Computed values

| Compound | Symmetry | Case | Functional | Remark | Specific surface energy [J m-2] |
|---|---|---|---|---|---|
| tetragonal MgTaGe | P4/nmm, tetragonal | (0 0 1) face, 14.0 Å slab | DFT (LDA) | doubtful: it includes the strain energy of another functional's geometry | 1.00 |
| L12 UIr3 | - | (1 1 1) face, 4.6 Å slab | DFT-PBEsol | - | 2.38 |
| orthorhombic TlF | Pmmn, orthorhombic | (0 1 0) face, 4.4 Å slab | DFT (r2SCAN) | - | 0.20 |
| monoclinic Pd2Au5Ag2 | C2/m, monoclinic | (1 0 0) face, 8.5 Å slab | hybrid DFT (HSE06) | doubtful: it includes the strain energy of another functional's geometry | 1.18 |
| monoclinic MnFeSi2 | P21, monoclinic | (1 0 0) face, 13.3 Å slab | PET-OMat-S (machine-learned potential) | - | 2.13 |
| rhombohedral Sc4S | R-3m, rhombohedral | (10-11) face, 11.7 Å slab | PET-MAD-S 1.6 (machine-learned potential) | - | 1.27 |
| orthorhombic BaHOBr | Pnma, orthorhombic | (0 1 0) face, 10.8 Å slab | PBEsol+D3 | doubtful: it includes the strain energy of another functional's geometry | 0.49 |
| Nb5VW4 | P4/mmm | (101) surface, 9.4 Å film | hybrid DFT (HSE06) | doubtful: it includes the strain energy of another functional's geometry | 3.33 |
| monoclinic Y8FeGa2 | C2/m, monoclinic | (1 0 0) face, 8.5 Å slab | hybrid DFT (HSE06) | doubtful: it includes the strain energy of another functional's geometry | 1.15 |
| tetragonal AuCu3Al2 | I41/amd, tetragonal | (0 0 1) face, 11.5 Å slab | hybrid DFT (HSE06) | doubtful: it includes the strain energy of another functional's geometry | 1.66 |
| monoclinic Co2PtNi8 | C2/m, monoclinic | (1 0 0) face, 18.4 Å slab | HSEsol | doubtful: it includes the strain energy of another functional's geometry | 2.27 |
| tetragonal Sc5IrIn4 | P4/mmm, tetragonal | (1 1 0) face, 8.9 Å slab | DFT (r2SCAN) | - | 1.16 |